{"formula": "bare Mo(110)", "case": "reaction MoO2Cl2 → MoO2Cl* + Cl* at a full inhibitor layer of N,N-dimethylaniline (bound by PhNMe2 → C8H10N* + ½ H2; 2.0 per nm²), 1.54 nm² cell, gas at 10 Pa", "xc": "transition-state theory on rev-vdW-DF2//r2SCAN+rVV10", "remark": "not checked against measurements; a higher saddle may lie on the way; from a constrained structure, not a true saddle; with estimated vibrations", "log10 of the rate constant of the reaction from the adsorbed state in s⁻¹ (400 °C)": 4.8}
{"formula": "adsorbate-free W(110)", "case": "Cl atom (bonded to 3 W of the surface) of reacted HCl (split into Cl (on W) and H (on W)), adsorbed at a surface density of 0.88 × 10¹⁴ per cm²", "xc": "PBEsol ΔSCF on r2SCAN+rVV10 geometries", "remark": "not checked against measurements; other products may be lower", "core-level Cl 2p3/2 binding-energy shift (relative to Cl bonded to H in gaseous HCl, after adding the adsorbate-free surface's work function) [eV]": -2.81}
{"formula": "corundum (Al2O3)", "case": "chromium atom occupying an aluminum lattice site, total magnetization (μB): 4 for q = -1, 5 for q = -2", "xc": "HSE06", "remark": "such values missed their lab check", "relaxation energy (charge -1, from the geometry of charge -2) [eV]": 1.84, "Huang Rhys factor (charge -1, from the geometry of charge -2)": 42, "effective phonon energy (charge -1, along the -1/-2 configuration coordinate) [meV]": 38, "effective phonon energy (charge -2, along the -1/-2 configuration coordinate) [meV]": 30, "emission width at 0 K (hole capture at charge -2) [eV]": 0.65}
{"formula": "Si-terminated MnP-type NiSi(001) roughened by a half-monolayer strip of its own atoms between two straight steps", "case": "cut with its top layer 0.59 Å above the next (Ni) layer, steps about 15.3 Å apart, 103 Å² surface cell", "xc": "r2SCAN + Boltzmann transport", "remark": "this method missed its lab check on pure metals; the bare face reconstructs in a wider cell", "diffuseness 1 - p of electron scattering (share of drift momentum lost, 0 if specular)": 0.404, "added resistivity times thickness per surface of a thick film (averaged over current directions) [μΩ cm nm]": 7.14, "added resistivity times thickness per surface of a thick film (current along [010], parallel to the steps) [μΩ cm nm]": 7.84, "added resistivity times thickness per surface of a thick film (current along [100], across the steps) [μΩ cm nm]": 6.47}
{"formula": "Ru", "sg": "P63/mmc", "case": "under a constant hydrostatic pressure of 8 GPa, in tension along [0001], other stresses relaxed, stress and strain counted from the hydrostatic state", "xc": "r²SCAN", "remark": "past the first instability in r2SCAN", "strain enthalpy (at 25% tensile strain) [meV/atom]": 878.0}
{"formula": "single interstitial Re atom in a-Ta36Si14N50", "case": "geometry-optimized from the largest cavities, site average", "xc": "PBEsol on r2SCAN geometries", "remark": "the same calculation in r2SCAN missed its lab check; a learned potential made the glass; the electronic state varies in some hops; the glass settled further at some sites; single hops understate the barrier to diffusion", "barrier of the easiest single hop [eV]": 1.56, "solution energy at the easiest hop's saddle (against bulk Re) [eV]": 2.24}
{"formula": "formation of Ir(1,5-COD)* and cyclo[CCHCHCHCH]* from Ir(cyclo[CCHCHCHCH])(1,5-COD)* on Ir(111)", "case": "cod: 1,5-cyclooctadiene", "xc": "r2SCAN+rVV10//rev-vdW-DF2", "remark": "the same calculation in rev-vdW-DF2 missed its lab check; the saddle has no imaginary mode on a rigid slab", "activation barrier from the adsorbed reactant [eV]": 0.68}
{"formula": "substitutional F at the O site in a-InGaZnO with In:Ga:Zn = 4:2:3", "case": "O site with Ga–O = 1.80 Å, Zn–O = 1.89 Å and In–O = 2.14 Å before defect formation", "xc": "HISS", "remark": "a learned potential made the glass; not checked against measurements; one site in one model; the ion has left its site, so it's more like an interstitial near a neutral vacancy", "transition level below conduction band (+1/-1) [eV]": -0.40}
{"formula": "cyclo[CH(SiH3)CHCHCHCH] adsorbed on Si/Ti-terminated C54-TiSi2(131) (axes a < b < c)", "xc": "optB88-vdW//rev-vdW-DF2", "remark": "the same calculation in rev-vdW-DF2 missed its lab check on binding energies", "harmonic free energy of adsorption at 10 Pa (200 °C) [eV]": -0.74, "harmonic free energy of adsorption at 10 Pa (300 °C) [eV]": -0.43, "harmonic free energy of adsorption at 10 Pa (400 °C) [eV]": -0.12}
{"formula": "amorphous Ga2O3", "case": "Ga atom (bonded to 4 O; 3.53 Å from the defect) at an O vacancy (charge +2; the missing O was bonded to 3 Ga; nearest metals Ga at 2.4 Å, Ga at 2.4 Å, Ga at 3.0 Å, Ga at 3.2 Å and Ga at 3.5 Å)", "xc": "r²SCAN", "remark": "such values missed their lab check; a learned potential made the glass; includes a lasting rearrangement of the glass", "quadrupole coupling C_Q of ⁷¹Ga [MHz]": 14.2, "field-gradient asymmetry η": 0.81}
{"formula": "baddeleyite-type HfO2", "case": "carbon-zirconium pair (C(O)–Zr(Hf)), charge +3, at a 3-fold site of O, C1 symmetry, local vibrational mode: the highest of 2", "xc": "RPBE at r2SCAN's lattice", "remark": "its lab check passed, but had no case like this", "harmonic wavenumber [cm-1]": 1014}
{"formula": "diamond cubic Si", "sg": "Fd-3m", "case": "substitutional palladium, total magnetization (μB): 0 for q = 0, 1 for q = -1", "xc": "r²SCAN", "remark": "the spin is unsure; such values missed their lab check", "relaxation energy (charge 0, from the geometry of charge -1) [eV]": 0.14, "Huang Rhys factor (charge 0, from the geometry of charge -1)": 9.4, "effective phonon energy (charge 0, along the 0/-1 configuration coordinate) [meV]": 14, "relaxation energy (charge -1, from the geometry of charge 0) [eV]": 0.10, "Huang Rhys factor (charge -1, from the geometry of charge 0)": 8.7, "effective phonon energy (charge -1, along the 0/-1 configuration coordinate) [meV]": 12}
{"formula": "Ti", "sg": "P63/mmc", "case": "dissolved Mo", "xc": "optB86b-vdW on r2SCAN geometries", "remark": "the same calculation in r2SCAN missed its lab check on differences between solutes; this route is in doubt", "equilibrium activation energy of diffusion by vacancies, from its most stable site [eV]": 2.40}
{"formula": "RhCl(CO) adsorbed on Rh(111)", "xc": "r2SCAN+rVV10//rev-vdW-DF2", "remark": "the same calculation in rev-vdW-DF2 missed its lab check; the slab's lower magnetic state isn't used", "formation energy (against Rh(s), CH4(g), H2O(g), HCl(g) and H2(g)) [eV]": 0.37}
{"formula": "otherwise clean Si(001)-2×1, with its top two layers of Ge", "case": "reaction Cl* + H* → HCl(g) (recombinative desorption) at neighbouring atoms of two dimers in one row (Ge-Cl and Ge-H), lateral cell area of 2.36 nm²", "xc": "RPBE//r2SCAN+rVV10", "remark": "not checked against measurements; a state with two lone dangling bonds may have a lower, spin-polarized form", "reaction energy (to the separated products) [eV]": 1.06, "reaction energy (to the adsorbed products, before desorption) [eV]": 1.07, "desorption energy of the gaseous product [eV]": -0.01}
{"formula": "electron-attachment-induced cleavage of vapor-phase AsHF into neutral AsF and the atomic hydrogen anion", "xc": "B2GP-PLYP-D3(BJ)//ωB97X-D3(BJ)", "remark": "not checked against measurements", "thermochemical threshold energy at 0 K [eV]": 2.19}
{"formula": "gas-phase reaction NH2Cl → NH2 + Cl", "xc": "a collision-limit estimate on r2SCAN-D4//PBE0-D3(BJ)", "remark": "not checked against measurements", "log10 of an upper bound on the high-pressure rate constant in s⁻¹ (200 °C)": -10.5, "log10 of an upper bound on the high-pressure rate constant in s⁻¹ (300 °C)": -5.8, "log10 of an upper bound on the high-pressure rate constant in s⁻¹ (400 °C)": -2.5}
{"formula": "breakup of the free negative ion CI3⁻ into CI2⁻ and I fragments", "xc": "ωB97M-V//ωB97X-D3(BJ)", "remark": "not checked against measurements", "dissociation energy at 0 K [eV]": 2.04}
{"formula": "gaseous AlH(OtBu)⁻", "case": "singlet, anion of: (tert-butoxo)hydridoaluminium", "xc": "ωB97X-D3(BJ)", "Hirshfeld charge on the Al atom [e]": -0.25, "Hirshfeld charge on the lone H on the central Al [e]": -0.27, "Hirshfeld charge on the tert-butoxo ligand [e]": -0.49}
{"formula": "non-crystalline SiOₓ of composition x = 1.75 (Si40O70 cell)", "case": "reaction Si-O + HF → Si-F + H-O of one molecule with one Si-O bond, one Si–O–Si linkage of 135° picked for low TS energy, reacting bond 1.65 Å, with 3 O and 1 Si on the attacked Si and 2 Si on the leaving O", "xc": "PBE0-D3(BJ) on r2SCAN+rVV10 geometries", "remark": "the glass is a bond-switching model", "theoretical gap of the cell at Γ (before the molecule comes) [eV]": 6.54, "theoretical gap of the cell at Γ (with the molecule beside it, before it reacts) [eV]": 6.55, "theoretical gap of the cell at Γ (at the transition state) [eV]": 6.57, "theoretical gap of the cell at Γ (in the product) [eV]": 6.61}
{"formula": "the reaction CH2C(CH)O* → CHCO* + CH2* on Cu(111)", "xc": "harmonic transition-state theory on optB88-vdW//rev-vdW-DF2", "remark": "the same calculation in rev-vdW-DF2 missed its lab check on barriers", "log10 of the forward rate constant in s⁻¹ (200 °C)": 4.3, "log10 of the forward rate constant in s⁻¹ (300 °C)": 6.0, "log10 of the forward rate constant in s⁻¹ (400 °C)": 7.3, "log10 of the backward rate constant in s⁻¹ (300 °C, per site at unit coverages)": 7.4}
{"formula": "free-standing wurtzite (P6_3mc) AlN(11-20) slab with 10 cation layers", "case": "relaxed in-plane lattice parameters, as-cut surface areas, clean surfaces", "xc": "one-shot HSE06 on r2SCAN+rVV10 orbitals and geometries", "remark": "not checked against measurements", "surface energy (mean of both faces) [J/m²]": 2.4, "energy relative to the bulk wurtzite (P63mc) phase [meV per cation]": 408.1}
{"formula": "single gas-phase pair of neutral Ag atoms", "case": "pair energy minus the sum of the isolated-atom energies, lowest state found", "xc": "scalar-relativistic r2SCAN", "remark": "not checked against measurements", "interaction energy (0.35 Å apart) [eV]": 8611.0, "interaction energy (0.4 Å apart) [eV]": 5916.5, "interaction energy (0.45 Å apart) [eV]": 4253.4, "interaction energy (0.5 Å apart) [eV]": 3155.2, "interaction energy (0.6 Å apart) [eV]": 1800.9, "interaction energy (0.7 Å apart) [eV]": 1026.3}
{"formula": "the reactant complex of the gas-phase oxidative addition Ru(dmbd)(CO)2 + SiH2Cl2 → Ru(SiH2Cl)(dmbd)Cl(CO)2", "case": "singlet; dmbd: 2,3-dimethylbutadiene", "xc": "PBE0-D3(BJ)//ωB97X-D3(BJ)", "remark": "not checked against measurements", "enthalpy at 298 K relative to the separated reactants [kJ/mol]": -131.0}